First-principles data

InTe [P-3m1] / HSE06+D3 / ⟨dNN⟩ 2.814 angstrom / length of lattice vector a 4.340 angstrom / unit cell dimension c 8.873 angstrom / mean radius of the first coordination shell around the indium site 2.782 angstrom
rhombohedral PbB2ZrO6 [R-3, no. 148] / SevenNet-l3i5 (machine-learned potential) / C44 34.15 GPa / isotropic Poisson ratio (VRH) 0.319 / polycrystalline longitudinal sound velocity 5.418 km s⁻¹ / polycrystalline transverse sound velocity 2.795 km s⁻¹ / θD from the mean sound velocity 398.3 K
In3BP2As2 [Amm2] / HSE06 / cell volume per atom 23 Å³ per atom
tetragonal NbPd2Al [P4/mmm, no. 123], under an applied pressure of 8 GPa / GGA-PBEsol / theoretical Eg 0.0 eV
trigonal NiCuP2 [P-3m1, no. 164] / AM05 / near-Fermi-level density of states (DOS, window half-width ≈ 0.4 eV) 0.342 states/eV per atom
monoclinic In3AlBi4 [Pm, no. 6], lattice parameters set to In3AlSb4 values / HSE06 / theoretical Eg 0.0 eV
AuAlTe2 [I-42d], on the lattice of AuGaTe2 / r²SCAN / lowest optical phonon frequency at Γ (imaginary shown as negative) 19.46 cm^-1
MgSnF6 [C2/m] / WC (remark: doubtful) / hole conductivity effective mass (directional harmonic mean) 3.672 m₀
hexagonal Pt2Te [P6_3/mmc, no. 194], +4.5% [1-100] uniaxial strain / CHGNet 0.3.0 (machine-learned potential) / lowest optical phonon frequency at Γ (imaginary shown as negative) 58.50 cm^-1
rhombohedral WAl5 [R32, no. 155] / HSE06 / near-Fermi-level density of states (DOS, window half-width ≈ 0.2 eV) 0.256 states/eV per atom
Hf2CuGa [Fm-3m] / r²SCAN+SOC (remark: doubtful: it includes the strain energy of another functional's geometry) / ΔEf -0.3 eV per atom
cubic YScPtPd [F-43m, no. 216] / MACE-MPA-0 (machine-learned potential) / bulk modulus B 104 GPa
TlInMo2O8 [P-3m1] / LDA (remark: without LO-TO splitting) / highest Γ-point phonon frequency 990 cm^-1
tetragonal RuCu8 [I4/mmm, no. 139], under an applied pressure of 6 GPa / HISS / near-Fermi-level density of states (DOS, window half-width ≈ 0.2 eV) 0.269 states/eV per atom
VNi5 [P-62m] / GGA-PBEsol / bulk modulus B 240 GPa
rhombohedral GeSi11C2 [R3m, no. 160] / r²SCAN+rVV10 / ΔEf 0.3 eV per atom
monoclinic SrBiBS4 [C2/m, no. 12], (100) in-plane biaxial strain of +1.2% / GGA-PBEsol / lowest optical phonon frequency at Γ (imaginary shown as negative) -30.58 cm^-1 / average ε∞ 7.676 / long-wavelength refractive index n∞ averaged over polarisation directions 2.771
cubic Co4FeRu3 [Im-3m, no. 229] / r²SCAN / lowest optical phonon frequency at Γ (imaginary shown as negative) 132.1 cm^-1
HgZnSe2 [Pmc21], on the lattice of HgCdSe2 / GGA-PBEsol (remark: without LO-TO splitting) / highest Γ-point phonon frequency 175 cm^-1
monoclinic Sr3CaSe8 [P2, no. 3], +2.4% [001] uniaxial strain / r²SCAN / cell volume per atom 29 Å³ per atom
SnZn3Se2Te2 [Amm2] / LAK / cell volume per atom 29 Å³ per atom
orthorhombic Mg2ThS4 [Cmmm, no. 65] / MGGAC / effective mass of electrons 0.59 m₀
tetragonal Au4ZnGe2 [P4/mmm, no. 123], lattice parameters set to Rh4ZnGe2 values / r²SCAN+SOC / near-Fermi-level density of states (DOS, window half-width ≈ 0.2 eV) 0.261 states/eV per atom
AcAg2BSe4 [I222] / GGA-PBEsol / cell volume per atom 22 Å³ per atom